Simulation summary

We ran HSE06-D3(BJ)//r²SCAN+rVV10 on the reaction Hf(NEtMe)4 → Hf(NEtMe)3* + NEtMe* (Hf(NEtMe)4 = tetrakis(ethylmethylamido)hafnium) on amorphous WO3 with 4.1 OH per nm² (a model of tungsten's native oxide) (1.46 nm² cell) (remark: not checked against measurements; one patch of a glass that a learned potential made) and found that its reaction energy from the separated reactants to the adsorbed products, with the surface annealed is -2.21 eV.
When gaseous S(OMe) (name: methoxosulfur) is calculated with ωB97M-V//ωB97X-D3(BJ) (remark: not checked against measurements), the EA_adiab is 1.66 eV.